- TiAlScO5 in Pbam, orthorhombic: r²SCAN net spin moment 0.00 μ_B/atom
- RhSc3Mn2Na4O10 in P3m1, trigonal: HSE net spin moment 0.00 μ_B/atom
- TiFe2O4 in C2/m, monoclinic: HSE (remark: the magnetic order is undecided) net spin moment 1.14 μ_B/atom [observed: TiFe2O4 (spinel, Fd-3m): saturation moment per atom = 0.0514 μB]
- BeTe in P42/mnm: r2SCAN+rVV10 net spin moment 0.00 μ_B/atom
- Au3Ni2Y in Cm, monoclinic: r²SCAN net spin moment 0.00 μ_B/atom
- Ir2CoTe4 in Fd-3m, cubic: r²SCAN (remark: the magnetic order is undecided) net spin moment 0.00 μ_B/atom
- PbF3 in Fm-3m, cubic: r2SCAN+rVV10 net spin moment 0.22 μ_B/atom
- Ni3V5Hf2 in Pmma, orthorhombic: r²SCAN net spin moment 0.00 μ_B/atom